Relaxed structures from a DFT study of O on Sb's site at the Sb core of the 30° Shockley partial in AlSb (F-43m)

They can include metastable forms and reference structures, such as a clean host or a free molecule. Learned potentials proposed many of the starting structures, and made any amorphous part.

The defect in the dipole's cell (Al288OSb287, charge -1), relaxed in r2SCAN:
576
Lattice="23.3494 -21.4254 1.0394 22.1577 21.4254 -0.9375 0 0 17.4789" pbc="T T T"
Sb 13.61 10.244 -0.405
Al 16.151 11.131 -0.264
Al 31.29 11.147 -0.302
Sb 18.726 6.685 -0.218
Sb 26.309 6.67 -0.175
Al 21.255 7.563 -0.178
Al 28.823 7.563 -0.229
Sb 21.224 10.237 -0.188
Sb 28.784 10.234 -0.224
Al 23.75 11.12 -0.178
Sb 16.182 13.815 -0.233
Al 18.723 14.702 -0.151
Al 26.266 14.681 -0.166
Al 26.385 3.997 -0.12
Sb 23.747 13.794 -0.135
Sb 18.805 17.38 -0.059
Sb 26.342 17.35 -0.091
Al 21.352 18.281 -0.03
Sb 14.143 -0.486 0.067
Al 29.267 -3.119 0.245
Sb 34.469 -3.906 0.414
Al 34.443 -6.612 0.521
Sb 9.058 -7.634 0.693
Al 11.391 -6.376 0.72
Al 6.723 -3.233 0.732
O 10.944 -4.597 0.92
Al 37.032 -3.057 0.912
Sb 6.735 -0.53 0.948
Al 4.299 0.454 1.056
Sb 44.909 -0.462 1.172
Al 42.41 0.453 1.237
Sb 4.636 3.116 1.319
Sb 37.199 -0.394 1.37
Al 7.218 3.945 1.391
Sb 7.254 6.641 1.493
Al 37.575 4.108 1.618
Sb 37.607 6.775 1.657
Al 9.795 7.53 1.692
Sb 12.424 3.001 1.812
Sb 35.073 3.27 1.814
Al 32.584 7.628 1.817
Al 12.342 11.168 1.755
Al 14.946 3.968 1.936
Sb 14.9 6.655 1.858
Sb 30.092 6.683 1.946
Sb 17.422 10.238 1.934
Sb 32.554 10.287 1.854
Sb 10.509 -0.932 1.976
Al 30.159 4.007 2.007
Sb 22.515 6.66 2.016
Al 25.036 7.543 2.011
Al 17.435 7.556 1.953
Sb 24.993 10.212 2.006
Al 19.956 11.126 1.995
Al 27.509 11.092 1.971
Sb 19.973 13.806 2.038
Sb 27.458 13.753 2.022
Sb 32.745 -0.448 2.119
Sb 20.065 3.103 2.055
Sb 27.653 3.106 2.068
Al 22.587 3.987 2.075
Al 22.504 14.696 2.061
Al 25.117 18.268 2.121
Sb 15.141 -3.98 2.231
Sb 25.301 -0.462 2.208
Al 12.821 0.354 2.206
Al 20.222 0.431 2.224
Al 27.812 0.433 2.175
Sb 22.582 17.373 2.15
Al 17.707 -3.134 2.293
Sb 17.713 -0.456 2.261
Sb 20.406 -18.29 2.396
Al 22.93 -17.392 2.357
Sb 22.993 -14.715 2.438
Al 25.524 -13.832 2.447
Sb 20.45 -7.567 2.444
Al 22.974 -6.69 2.432
Sb 22.915 -4.016 2.352
Al 10.391 -3.655 2.389
Al 25.44 -3.134 2.367
Al 17.965 -13.786 2.503
Sb 25.545 -11.153 2.474
Sb 17.963 -11.116 2.524
Al 28.08 -10.273 2.523
Al 20.483 -10.239 2.473
Sb 28.07 -7.592 2.49
Al 15.355 -6.631 2.503
Sb 30.565 -4.013 2.472
Al 33.093 -3.074 2.53
Al 12.882 -10.183 2.648
Al 30.603 -6.692 2.574
Al 35.058 0.729 2.62
Sb 33.166 -11.193 2.683
Sb 35.716 -7.557 2.738
Sb 12.831 -7.492 2.681
Al 7.795 -6.796 2.888
Sb 7.843 -4.145 2.941
Al 38.265 -6.696 2.981
Al 8.247 0.309 3.006
Sb 38.333 -4.015 3.072
Al 40.899 -3.136 3.175
Sb 3.096 -0.473 3.242
Al 0.605 0.452 3.305
Sb 41.156 -0.463 3.404
Al 38.659 0.417 3.507
Sb 8.536 2.981 3.553
Sb 38.801 3.122 3.751
Al 11.086 3.879 3.928
Sb 11.077 6.591 3.904
Al 36.349 7.667 3.853
Al 33.87 4.188 4.011
Sb 33.826 6.827 4.007
Al 13.607 7.542 4.019
Sb 13.609 10.241 3.966
Al 28.826 7.56 4.138
Sb 28.785 10.229 4.144
Al 16.148 11.136 4.107
Al 31.294 11.136 4.062
Sb 16.172 13.823 4.142
Sb 16.248 3.1 4.163
Sb 31.427 3.111 4.178
Al 18.781 3.991 4.222
Al 26.381 3.99 4.247
Sb 18.716 6.668 4.153
Sb 26.312 6.663 4.193
Al 21.246 7.554 4.194
Sb 21.221 10.231 4.183
Al 23.746 11.118 4.196
Sb 23.746 13.796 4.242
Al 18.714 14.704 4.226
Al 26.264 14.686 4.224
Al 31.521 0.414 4.328
Sb 23.868 3.099 4.268
Sb 18.785 17.383 4.327
Sb 26.345 17.364 4.293
Sb 21.525 -0.46 4.396
Sb 29.02 -0.463 4.405
Al 16.396 0.434 4.421
Al 24.031 0.428 4.383
Al 21.328 18.282 4.35
Sb 24.176 -18.293 4.537
Al 26.72 -17.402 4.546
Sb 19.055 -4.008 4.485
Al 21.591 -3.134 4.499
Sb 13.877 -0.497 4.536
Al 19.148 -17.388 4.597
Sb 26.786 -14.723 4.635
Al 21.728 -13.818 4.63
Sb 24.248 -7.583 4.626
Al 19.167 -6.676 4.619
Sb 26.725 -4.029 4.573
Al 14.062 -3.175 4.55
Al 29.252 -3.126 4.621
Sb 19.207 -14.707 4.671
Al 29.332 -13.851 4.699
Sb 29.362 -11.162 4.72
Sb 21.741 -11.14 4.656
Al 24.269 -10.259 4.653
Al 16.692 -10.22 4.708
Sb 16.647 -7.551 4.669
Al 26.78 -6.705 4.658
Sb 14.173 -11.092 4.802
Al 31.9 -10.261 4.841
Sb 31.916 -7.562 4.783
Sb 11.558 -4.042 4.798
Sb 34.491 -3.904 4.779
Al 11.618 -6.713 4.937
Al 34.451 -6.611 4.887
Sb 9.111 -7.629 5.039
Al 6.717 -3.179 5.179
Al 35.12 0.727 5.237
Al 37.077 -3.089 5.263
Sb 6.987 -0.5 5.258
Al 4.461 0.437 5.38
Sb 44.831 -0.459 5.569
Al 42.333 0.457 5.645
Sb 37.438 -0.459 5.721
Sb 4.653 3.111 5.676
Al 7.223 3.954 5.725
Sb 7.259 6.649 5.839
Al 37.601 4.114 5.954
Sb 37.611 6.781 6.02
Sb 35.118 3.244 6.139
Al 9.8 7.532 6.051
Al 12.343 11.172 6.124
Sb 12.404 3.034 6.206
Sb 14.897 6.659 6.234
Al 32.574 7.631 6.22
Sb 32.558 10.285 6.234
Al 14.945 3.972 6.318
Al 30.146 4.005 6.345
Sb 30.084 6.679 6.317
Al 17.435 7.556 6.324
Sb 17.422 10.237 6.301
Al 27.523 11.103 6.34
Sb 20.078 3.11 6.423
Sb 27.642 3.102 6.438
Al 22.598 3.993 6.443
Sb 22.524 6.667 6.383
Al 25.045 7.55 6.377
Sb 25.005 10.222 6.375
Al 19.957 11.125 6.365
Sb 19.976 13.803 6.407
Sb 27.509 13.771 6.387
Al 22.504 14.696 6.435
Sb 32.963 -0.388 6.47
Sb 22.583 17.374 6.518
Al 25.111 18.28 6.501
Sb 17.756 -0.461 6.568
Sb 25.266 -0.469 6.598
Al 20.253 0.44 6.558
Al 27.766 0.429 6.576
Al 22.914 -17.388 6.731
Sb 15.347 -4.037 6.744
Sb 22.887 -4.018 6.703
Al 17.85 -3.136 6.702
Al 25.418 -3.141 6.728
Sb 20.386 -18.286 6.772
Sb 22.983 -14.71 6.81
Al 25.516 -13.823 6.817
Sb 25.543 -11.144 6.843
Al 20.477 -10.237 6.841
Sb 20.441 -7.564 6.81
Al 22.966 -6.691 6.8
Sb 30.59 -3.991 6.834
Al 12.667 0.41 6.778
Al 17.968 -13.782 6.867
Sb 17.955 -11.111 6.888
Al 28.081 -10.265 6.892
Sb 28.077 -7.582 6.858
Al 15.412 -6.704 6.886
Al 30.613 -6.676 6.94
Al 33.123 -3.039 6.885
Sb 33.168 -11.191 7.048
Al 12.926 -10.286 7.031
Sb 12.918 -7.635 7.053
Sb 35.712 -7.553 7.111
Al 10.373 -3.301 7.149
Al 7.865 -6.784 7.252
Sb 7.87 -4.126 7.349
Al 38.26 -6.69 7.363
Sb 38.32 -4.006 7.473
Sb 3.141 -0.459 7.544
Al 40.885 -3.122 7.566
Al 0.642 0.456 7.626
Al 8.017 0.462 7.57
Sb 10.381 -0.687 7.801
Sb 41.062 -0.441 7.829
Al 38.555 0.503 7.97
Sb 8.473 3.095 7.954
Sb 38.778 3.186 8.144
Al 36.357 7.636 8.243
Al 11.065 3.914 8.316
Sb 11.068 6.617 8.279
Sb 13.611 10.251 8.335
Al 33.867 4.066 8.355
Sb 33.85 6.736 8.367
Al 13.605 7.554 8.39
Al 31.293 11.141 8.431
Sb 16.278 3.112 8.53
Sb 31.392 3.135 8.538
Sb 18.73 6.685 8.522
Al 28.823 7.555 8.511
Sb 28.788 10.225 8.513
Al 16.154 11.136 8.476
Sb 16.183 13.819 8.508
Al 31.607 0.472 8.615
Sb 23.87 3.103 8.642
Al 18.8 4.011 8.59
Al 26.384 3.994 8.62
Sb 26.308 6.666 8.565
Al 21.259 7.564 8.563
Sb 21.228 10.24 8.553
Al 23.754 11.124 8.565
Sb 23.759 13.8 8.609
Al 18.724 14.707 8.594
Al 26.282 14.685 8.587
Sb 29.098 -0.454 8.739
Sb 18.818 17.385 8.691
Sb 26.331 17.36 8.673
Al 21.37 18.284 8.734
Sb 14.119 -0.491 8.849
Sb 21.487 -0.455 8.78
Al 23.998 0.43 8.768
Al 16.572 0.453 8.762
Sb 24.183 -18.291 8.896
Al 26.724 -17.398 8.905
Sb 19.12 -4.012 8.905
Sb 26.729 -4.022 8.93
Al 21.633 -3.128 8.889
Al 19.145 -17.375 8.978
Sb 19.199 -14.695 9.047
Sb 26.789 -14.72 8.995
Al 21.724 -13.813 9.004
Sb 21.737 -11.134 9.026
Al 24.267 -10.255 9.024
Sb 24.247 -7.578 8.994
Al 19.182 -6.684 9.006
Al 26.781 -6.699 9.025
Al 14.138 -3.177 8.964
Al 29.261 -3.122 8.978
Al 29.336 -13.856 9.06
Sb 29.362 -11.166 9.085
Al 16.697 -10.243 9.094
Sb 16.669 -7.574 9.076
Sb 14.18 -11.124 9.222
Al 31.899 -10.262 9.207
Sb 31.91 -7.564 9.153
Sb 11.709 -4.226 9.238
Sb 34.468 -3.904 9.153
Al 11.682 -6.852 9.281
Al 34.443 -6.611 9.259
Sb 9.136 -7.634 9.413
Al 6.682 -3.161 9.565
Al 37.032 -3.053 9.651
Sb 6.72 -0.467 9.695
Al 4.271 0.472 9.801
Sb 44.914 -0.458 9.92
Al 42.412 0.456 9.98
Sb 37.199 -0.39 10.11
Sb 4.618 3.133 10.059
Al 7.188 3.997 10.133
Sb 7.243 6.679 10.23
Al 37.573 4.122 10.375
Sb 37.598 6.793 10.434
Al 9.793 7.543 10.431
Al 12.343 11.174 10.495
Sb 12.446 3.068 10.552
Sb 35.072 3.274 10.558
Sb 14.913 6.684 10.598
Al 32.584 7.633 10.557
Sb 32.566 10.291 10.594
Sb 10.461 -0.701 10.737
Al 14.97 4.005 10.678
Al 30.16 4.007 10.747
Sb 30.094 6.683 10.687
Al 17.448 7.573 10.693
Sb 25.015 10.232 10.745
Sb 17.432 10.252 10.674
Al 19.966 11.137 10.736
Al 27.534 11.119 10.707
Sb 20.078 3.116 10.797
Sb 27.655 3.107 10.808
Al 22.599 4 10.815
Sb 22.527 6.674 10.756
Al 25.049 7.559 10.751
Sb 19.985 13.816 10.778
Sb 27.533 13.788 10.751
Al 22.517 14.705 10.806
Sb 25.305 -0.462 10.946
Sb 32.745 -0.446 10.86
Al 27.814 0.434 10.914
Sb 22.626 17.38 10.914
Al 25.179 18.269 10.923
Sb 17.732 -0.446 11.007
Al 12.834 0.44 10.98
Al 20.237 0.446 10.965
Sb 20.405 -18.286 11.135
Al 22.929 -17.389 11.098
Sb 22.926 -4.016 11.082
Al 17.875 -3.12 11.096
Al 25.447 -3.135 11.1
Sb 22.991 -14.712 11.177
Al 25.523 -13.83 11.188
Sb 25.542 -11.15 11.212
Al 20.477 -10.239 11.219
Sb 20.448 -7.567 11.198
Sb 28.068 -7.592 11.227
Al 22.974 -6.69 11.176
Sb 15.382 -4.027 11.156
Sb 30.561 -4.012 11.208
Al 17.961 -13.783 11.252
Sb 17.955 -11.113 11.28
Al 28.079 -10.274 11.261
Al 15.409 -6.696 11.274
Al 30.601 -6.692 11.312
Al 33.089 -3.073 11.268
Sb 33.166 -11.183 11.421
Al 12.927 -10.251 11.442
Al 10.477 -3.306 11.447
Al 35.058 0.732 11.362
Sb 12.908 -7.595 11.501
Sb 35.715 -7.552 11.477
Al 7.892 -6.756 11.621
Al 38.264 -6.693 11.721
Sb 7.948 -4.096 11.689
Sb 38.332 -4.012 11.811
Al 8.2 0.428 11.763
Al 40.898 -3.133 11.916
Sb 3.109 -0.468 12.002
Sb 41.157 -0.461 12.145
Al 0.613 0.452 12.054
Al 38.659 0.418 12.248
Sb 8.512 3.065 12.297
Sb 38.803 3.123 12.497
Sb 11.077 6.612 12.644
Al 36.342 7.705 12.644
Al 11.084 3.905 12.671
Sb 13.611 10.25 12.705
Al 33.871 4.199 12.754
Sb 33.825 6.841 12.752
Al 13.61 7.553 12.759
Al 16.15 11.142 12.846
Al 31.308 11.171 12.795
Sb 16.258 3.113 12.9
Sb 31.429 3.117 12.92
Sb 18.726 6.68 12.893
Sb 26.322 6.676 12.932
Al 21.256 7.566 12.933
Al 28.836 7.578 12.876
Sb 21.235 10.244 12.922
Sb 28.802 10.248 12.881
Al 23.763 11.134 12.934
Sb 16.174 13.827 12.88
Sb 23.879 3.111 13.008
Al 18.791 4.004 12.963
Al 26.39 4.001 12.987
Sb 23.78 13.812 12.975
Al 18.716 14.706 12.964
Al 26.306 14.707 12.953
Sb 21.543 -0.452 13.135
Sb 29.023 -0.46 13.145
Al 24.044 0.439 13.122
Al 31.522 0.419 13.069
Sb 18.788 17.384 13.064
Sb 26.497 17.379 13.076
Al 21.332 18.281 13.09
Al 16.396 0.445 13.158
Sb 24.177 -18.292 13.278
Al 19.15 -17.386 13.34
Al 26.718 -17.398 13.296
Sb 19.156 -4.009 13.277
Sb 26.726 -4.028 13.314
Al 14.078 -3.177 13.325
Al 21.663 -3.125 13.26
Sb 13.881 -0.487 13.279
Sb 19.209 -14.705 13.415
Sb 26.786 -14.719 13.378
Al 21.73 -13.818 13.372
Sb 21.743 -11.14 13.399
Al 24.271 -10.258 13.395
Sb 24.251 -7.582 13.369
Al 19.174 -6.68 13.386
Al 26.783 -6.704 13.399
Al 29.253 -3.124 13.361
Al 29.33 -13.844 13.452
Sb 29.361 -11.156 13.463
Al 16.691 -10.218 13.477
Sb 16.65 -7.554 13.474
Sb 31.914 -7.561 13.522
Sb 34.485 -3.903 13.517
Al 31.9 -10.258 13.582
Al 34.449 -6.611 13.627
Sb 14.159 -11.044 13.654
Al 11.629 -6.595 13.663
Sb 9.146 -7.595 13.795
Sb 11.588 -3.931 13.808
Al 6.941 -3.204 14.023
Al 37.071 -3.09 14
Sb 7.025 -0.506 14.013
Al 35.118 0.729 13.978
Al 4.493 0.426 14.138
Sb 44.834 -0.461 14.313
Al 42.335 0.456 14.386
Sb 4.661 3.106 14.419
Sb 37.434 -0.462 14.458
Al 7.224 3.961 14.496
Sb 7.261 6.652 14.595
Al 37.602 4.112 14.7
Sb 37.618 6.778 14.777
Al 9.801 7.535 14.798
Sb 12.393 3.029 14.935
Sb 35.118 3.247 14.879
Al 12.343 11.172 14.865
Sb 14.895 6.657 14.97
Al 32.584 7.666 14.961
Sb 17.424 10.239 15.039
Sb 32.563 10.328 14.978
Al 14.935 3.969 15.05
Al 30.152 4.023 15.085
Sb 22.532 6.678 15.123
Sb 30.094 6.701 15.057
Al 17.433 7.557 15.062
Al 25.053 7.562 15.116
Sb 25.019 10.235 15.114
Al 19.959 11.126 15.102
Al 27.538 11.125 15.076
Sb 19.981 13.804 15.14
Sb 27.526 13.792 15.122
Sb 32.962 -0.387 15.211
Sb 20.087 3.125 15.163
Sb 27.649 3.113 15.178
Al 22.607 4.005 15.183
Al 22.511 14.697 15.162
Sb 22.598 17.373 15.246
Al 25.136 18.268 15.22
Sb 25.273 -0.463 15.339
Sb 17.777 -0.437 15.299
Al 27.773 0.438 15.316
Al 20.269 0.456 15.293
Al 17.901 -3.104 15.449
Sb 20.391 -18.288 15.511
Al 22.919 -17.391 15.474
Al 22.976 -6.689 15.548
Sb 15.418 -3.986 15.481
Sb 22.915 -4.015 15.472
Al 25.438 -3.135 15.48
Al 12.64 0.404 15.529
Sb 22.989 -14.713 15.55
Al 17.972 -13.78 15.615
Al 25.52 -13.823 15.562
Sb 17.963 -11.111 15.645
Sb 25.547 -11.145 15.585
Al 28.084 -10.265 15.638
Al 20.483 -10.238 15.589
Sb 20.453 -7.566 15.567
Sb 28.08 -7.581 15.6
Sb 30.589 -3.99 15.576
Al 33.122 -3.039 15.626
Al 30.615 -6.675 15.681
Al 15.354 -6.637 15.653
Sb 33.168 -11.189 15.79
Al 12.873 -10.072 15.849
Sb 35.711 -7.553 15.85
Sb 12.777 -7.349 15.959
Al 7.868 -6.707 15.995
Al 38.258 -6.691 16.102
Sb 8.276 -4.089 16.179
Sb 38.313 -4.008 16.209
Al 40.877 -3.126 16.297
Sb 3.15 -0.469 16.285
Al 8.103 0.365 16.33
Al 0.652 0.452 16.365
Sb 10.446 -0.887 16.56
Sb 41.061 -0.446 16.566
Al 38.555 0.491 16.706
Sb 8.5 3.028 16.69
Al 11.15 -3.57 16.766
Sb 38.785 3.17 16.877
Sb 11.069 6.604 17.021
Al 36.346 7.667 16.973
Al 11.066 3.898 17.056
Al 33.868 4.073 17.092
Sb 33.85 6.746 17.103
Al 13.603 7.545 17.13
Sb 16.273 3.115 17.263
Sb 31.393 3.141 17.276
Al 18.794 4.012 17.327
Al 13.762 -3.16 17.403
Al 31.608 0.477 17.355
Sb 23.871 3.105 17.381
Sb 21.487 -0.451 17.519
Sb 29.1 -0.45 17.48
Al 23.998 0.431 17.507
Al 16.581 0.46 17.492
Sb 24.19 -18.294 17.638
Al 26.734 -17.408 17.649
Al 21.627 -3.123 17.643
Al 19.149 -17.382 17.716
Sb 26.793 -14.728 17.738
Al 21.731 -13.816 17.743
Sb 24.258 -7.579 17.738
Al 19.167 -6.677 17.742
Sb 19.11 -4.004 17.662
Sb 26.737 -4.019 17.682
Sb 19.209 -14.703 17.785
Al 29.34 -13.863 17.814
Sb 29.364 -11.171 17.832
Sb 21.747 -11.139 17.767
Al 24.274 -10.256 17.766
Al 16.691 -10.217 17.836
Sb 16.645 -7.55 17.813
Al 26.788 -6.696 17.768
Sb 14.166 -11.078 17.947
Sb 31.911 -7.566 17.894
Al 31.9 -10.264 17.951
